Calculated properties

When the gas-phase dissociation AlH2(OEt) → AlH(OEt) + H is calculated with r²SCAN-D4//ωB97X-D3(BJ) (remark: not checked against measurements), the bond dissociation energy at 0 K is 3.40 eV.